## Co2NiAg2CuAl6 [Pmm2]
MACE-MPA-0 (machine-learned potential) results
bulk modulus B_0: 131 GPa

## Ba2Ag2PSb [P-6m2, no. 187]
GGA-PBEsol results
bulk modulus B_0: 51 GPa

## Ga3AlO6 [R3, no. 146]
GGA-PBE results
bulk modulus B_0: 207 GPa

## δ-HfN
GGA-PBE results
bulk modulus B_0: 272 GPa
observed: bulk modulus 306 GPa (rock salt, from single-crystal elastic constants)

## FeCoNi2 [Pmm2, no. 25]
EAM (force field) results
bulk modulus B_0: 160 GPa

## Se [P3121, no. 152]
r²SCAN+rVV10 results
remark: doubtful: it relaxed to a cell whose proportions differ from the given one's by over 8%
bulk modulus B_0: 21 GPa
observed: bulk modulus 9.1 GPa (hexagonal, 298 K)

## bcc Fe [Im-3m]
GGA-PBE results
bulk modulus B_0: 185 GPa
observed: bulk modulus 160 GPa (approximate value)

## WFeCo3Cu3 [P-4m2, no. 115]
MACE-MPA-0 (machine-learned potential) results
bulk modulus B_0: 181 GPa

## SrTaNO2 [C2/m, no. 12]
r²SCAN+SOC results
bulk modulus B_0: 192 GPa

## cubic CsCdCl3 [Pm-3m, no. 221]
SevenNet-0 (machine-learned potential) results
bulk modulus B_0: 31 GPa

## face-centered cubic Cu
SCAN results
bulk modulus B_0: 169 GPa
observed: bulk modulus 140 GPa (cold-drawn)

## In2GaAl2Sb5 [Cm, no. 8]
PET-OMAD-S (machine-learned potential) results
bulk modulus B_0: 46 GPa

## rock-salt YN [Fm-3m]
optB86b-vdW results
bulk modulus B_0: 168 GPa

## Na3As [P63/mmc, no. 194]
LDA results
bulk modulus B_0: 27 GPa
observed: bulk modulus 24.5 GPa (α)

## BaIn2SbP [P63mc, no. 186]
MACE-MPA-0 (machine-learned potential) results
bulk modulus B_0: 37 GPa

## K3TaSb2O9 [P-3m1]
MACE-MPA-0+D3(BJ) (machine-learned potential) results
bulk modulus B_0: 158 GPa

## ZnSnAs2 [P-4m2, no. 115]
SevenNet-l3i5 (machine-learned potential) results
bulk modulus B_0: 51 GPa

## TiCrCN [P4/mmm, no. 123]
MACE-MPA-0 (machine-learned potential) results
remark: not the ground state
bulk modulus B_0: 204 GPa

## Janus SnSSe
optB88-vdW results
bulk modulus B_0: 34 GPa

## ZrPN3 [Amm2]
PET-MAD-S 1.6 (machine-learned potential) results
bulk modulus B_0: 178 GPa

## BeZn2S2Se [P3m1, no. 156]
GGA-PBEsol results
bulk modulus B_0: 77 GPa

## WZ GaAs
GFN1-xTB (tight binding) results
bulk modulus B_0: 53 GPa
observed: GaAs (F-43m): bulk modulus 74.8 GPa (single crystal, 300 K, from single-crystal elastic constants)

## FeCo2Ni [Pmm2, no. 25]
MEAM (force field) results
bulk modulus B_0: 205 GPa

## ZrW2TaSi8 [C222, no. 21]
PET-OMat-S (machine-learned potential) results
bulk modulus B_0: 178 GPa

## HfWO5 [Pc, no. 7]
PET-MAD-S 1.6 (machine-learned potential) results
bulk modulus B_0: 96 GPa

## PtHg [P4/mmm, no. 123]
r²SCAN results
bulk modulus B_0: 162 GPa

## TaMo3As4 [P-6m2, no. 187]
PET-MAD-S 1.6 (machine-learned potential) results
bulk modulus B_0: 171 GPa

## NbMoAl10 [P312]
PET-OMat-S (machine-learned potential) results
bulk modulus B_0: 110 GPa

## ZrSSe [P3m1, no. 156]
LDA results
bulk modulus B_0: 39 GPa

## InGa3S4 [P3m1, no. 156]
PBE+D3(BJ) results
bulk modulus B_0: 34 GPa

## VRu [Pm-3m, no. 221], at the lattice parameters of VFe
PET-OMat-S (machine-learned potential) results
bulk modulus B_0: 428 GPa

## β-MnAu
PET-OMat-S (machine-learned potential) results
bulk modulus B_0: 104 GPa